Computed values

B1WC gives SrMgZn2F8 (Cmmm) (+2.4% biaxial strain in the (001) plane) a calculated smallest valence-to-conduction band gap at the same k-point of 6.696 eV.

PBEsol predicts that Fr4BiAsSb4 (Fmm2) has a calculated smallest valence-to-conduction band gap at the same k-point of 0.272 eV.

PBEsol gives SrLaNS (R3m) an average volume per atom of 22 Å^3/atom.

HSE06 gives Rh4CuAl5 (P4/mmm) (remark: doubtful: it includes the strain energy of another functional's geometry) a formation energy per atom of -1.1 eV atom⁻¹.

CAM-B3LYP gives SrGaAlS4 (P4/nbm) a calculated band gap of 6.6 eV.

HISS gives Pt2CuZn (P4/mmm) an average volume per atom of 14 Å^3/atom.

PBEsol gives Hf2Nb2CN3 (Pmmm) a formation energy per atom of -1.4 eV atom⁻¹.

PBEsol predicts that RhCuTe4 (P2/m) (at 2 GPa) has a density of states within about 0.2 eV of the Fermi energy of 0.454 states/eV per atom.

LDA gives CaCP2 (R-3m) an elastic stiffness constant C44 of -2.72 GPa.

r2SCAN gives Ag2Pd3Zn (P4/mmm) an average volume per atom of 15 Å^3/atom.

PBEsol predicts that VMoPt4 (Pmmm) has a lowest Γ-point phonon frequency excluding acoustic modes (imaginary reported as negative) of 74.21 cm^-1.

HSEsol+SOC predicts that W4Ni3 (P6/mmm) (on the lattice of Ta4Ni3) has a density of states within about 0.2 eV of the Fermi energy of 0.591 states/eV per atom.